First-principles data

InGaZnO$_{4}$ in the amorphous state, In atom (bonded to 5 O; 3.18 Å from the defect) at interstitial H (charge +1; as a hydroxyl; nearest metals Ga at 2.5 Å, Zn at 2.6 Å, Zn at 2.7 Å, In at 2.7 Å and Zn at 3.1 Å)
functional: LAK on r²SCAN geometries
remark: such values missed their lab check, which had only other elements; a learned potential made the glass; the sign means little, as η is near 1
¹¹⁵In quadrupolar coupling constant C_Q: 255 MHz

amorphous mixed oxide of indium, gallium and zinc in the atomic proportions 3:1:2, In atom (bonded to 6 O at 2.04 to 2.29 Å), undefected host, quenched structure no. 7
functional: r²SCAN
remark: such values missed their lab check, which had only other elements; a learned potential made the glass
¹¹⁵In quadrupolar coupling constant C_Q: -266 MHz
electric field gradient asymmetry parameter: 0.43

non-crystalline In-Zn oxide of metal composition In:Zn = 2:1, In atom (bonded to 6 O at 2.08 to 2.27 Å), undefected host, quenched structure no. 1
functional: r²SCAN
remark: such values missed their lab check, which had only other elements; a learned potential made the glass
¹¹⁵In quadrupolar coupling constant C_Q: 112 MHz
electric field gradient asymmetry parameter: 0.57

amorphous In-Ga-Zn oxide (In:Ga:Zn = 1:1:2), In atom (bonded to 4 O and 1 H; to 5 O without the defect; 1.90 Å from the defect) at an O vacancy holding two H (charge +2; as one H on metal and a hydroxyl; the missing O was bonded to 2 In and 2 Zn; nearest metals Zn at 1.8 Å, In at 2.1 Å, In at 2.4 Å, Zn at 3.0 Å and Ga at 3.4 Å)
functional: LAK on r²SCAN geometries
remark: such values missed their lab check, which had only other elements; a learned potential made the glass
¹¹⁵In quadrupolar coupling constant C_Q: 162 MHz

amorphous mixed oxide of indium, gallium and zinc in the atomic proportions 5:1:3, In atom (bonded to 5 O; to 6 O without the defect; 3.37 Å from the defect) at an O vacancy holding two H (charge +2; as one H on metal and a hydroxyl; the missing O was bonded to 2 In and 1 Zn; nearest metals In at 2.0 Å, In at 2.1 Å, Zn at 2.3 Å, In at 3.2 Å and Zn at 3.3 Å)
functional: r²SCAN
remark: such values missed their lab check, which had only other elements; a learned potential made the glass
¹¹⁵In quadrupolar coupling constant C_Q: 145 MHz
electric field gradient asymmetry parameter: 0.22

amorphous mixed oxide of indium, gallium and zinc in the atomic proportions 2:1:2, In atom (bonded to 4 O; to 5 O without the defect; 2.50 Å from the defect) at an O vacancy holding one H (charge +1; as H on metal; the missing O was bonded to 3 In and 1 Ga; nearest metals Ga at 1.8 Å, In at 2.4 Å, In at 2.5 Å, In at 2.5 Å and Ga at 3.6 Å)
functional: LAK on r²SCAN geometries
remark: such values missed their lab check, which had only other elements; a learned potential made the glass
¹¹⁵In quadrupolar coupling constant C_Q: -253 MHz

amorphous In2O3, In atom (bonded to 5 O; to 6 O without the defect; 2.62 Å from the defect) at an O vacancy holding one H (charge +1; as H on metal; the missing O was bonded to 4 In; nearest metals In at 1.8 Å, In at 2.6 Å, In at 2.6 Å, In at 3.6 Å and In at 3.6 Å)
functional: HSE06 on r²SCAN geometries
remark: such values missed their lab check, which had only other elements; a learned potential made the glass; includes a lasting rearrangement of the glass
¹¹⁵In quadrupolar coupling constant C_Q: 317 MHz

non-crystalline In-Zn oxide of metal composition In:Zn = 1:1, In atom (with a share of the trapped electrons; neighbours O at 2.09, 2.12 and 2.34 Å; nearest metal Zn at 2.95 Å; 3.65 Å from the defect) at interstitial H (charge -1; as a hydroxyl; nearest metals Zn at 2.7 Å, In at 2.7 Å, In at 2.8 Å, Zn at 2.8 Å and In at 3.0 Å)
functional: HSE06 on r²SCAN geometries
remark: such values missed their lab check, which had only other elements; a learned potential made the glass; it may ionize in a larger cell; metals trap two of the electrons, and in HSE06 such forms are almost never as stable as charge +1; includes a lasting rearrangement of the glass; the sign means little, as η is near 1
¹¹⁵In quadrupolar coupling constant C_Q: -357 MHz
electric field gradient asymmetry parameter: 0.96

amorphous mixed oxide of indium, gallium and zinc in the atomic proportions 5:1:6, In atom (bonded to 5 O; 3.73 Å from the defect) at interstitial H (charge -1; as H on metal; nearest metals Zn at 1.7 Å, Zn at 1.7 Å, Ga at 2.8 Å, Zn at 3.0 Å and In at 3.1 Å)
functional: LAK on r²SCAN geometries
remark: such values missed their lab check, which had only other elements; a learned potential made the glass; usually not the lowest form at this charge
¹¹⁵In quadrupolar coupling constant C_Q: -265 MHz

non-crystalline In-Ga oxide of metal composition In:Ga = 2:1, In atom (bonded to 5 O; 3.20 Å from the defect) at interstitial H (charge +1; as a hydroxyl; nearest metals In at 2.6 Å, In at 2.6 Å, In at 2.9 Å, In at 3.2 Å and Ga at 3.4 Å)
functional: LAK on r²SCAN geometries
remark: such values missed their lab check, which had only other elements; a learned potential made the glass
¹¹⁵In quadrupolar coupling constant C_Q: 268 MHz

non-crystalline In-Ga oxide of metal composition In:Ga = 3:1, In atom (bonded to 6 O at 2.09 to 2.30 Å), undefected host, quenched structure no. 3
functional: r²SCAN
remark: such values missed their lab check, which had only other elements; a learned potential made the glass
¹¹⁵In quadrupolar coupling constant C_Q: 162 MHz
electric field gradient asymmetry parameter: 0.47

amorphous mixed oxide of indium, gallium and zinc in the atomic proportions 2:1:1, In atom (bonded to 6 O; 3.95 Å from the defect) at an O vacancy holding one H (charge -1; as H on metal; the missing O was bonded to 2 In and 1 Ga; nearest metals Ga at 1.5 Å, In at 1.7 Å, In at 2.3 Å, Ga at 3.8 Å and In at 3.9 Å)
functional: r²SCAN
remark: such values missed their lab check, which had only other elements; a learned potential made the glass; metals trap two of the electrons, and in HSE06 such forms are almost never as stable as charge +1
¹¹⁵In quadrupolar coupling constant C_Q: 108 MHz
electric field gradient asymmetry parameter: 0.31